Simulation summary

Crystal; System; Theory; Remark; Log10 of the binding constant at 25 °C
[Ga(H2O)6]³⁺(aq) + C5HF6O2⁻(aq) ⇌ [Ga(C5HF6O2)(H2O)4]²⁺(aq) + 2 H2O; ligand, in any protonation state: hexafluoroacetylacetonate; PBE0-D3(BJ)/SMD//B3LYP-D4 with 12 explicit outer waters; "the same calculation in ωB97M-V/SMD missed its lab check; the method's mean absolute error on like measurements is 2.2 log units"; 2.9
the aqueous equilibrium [TeCl4(H2O)2] + Cl⁻ ⇌ [TeCl5]⁻ + 2 H2O; -; DLPNO-CCSD(T)/CBS//B3LYP-D4 plus ωB97M-V/SMD solvation with no outer waters; "the same calculation in ωB97M-V/SMD missed its lab check; the method's mean absolute error on like measurements is 9.5 log units"; 13.5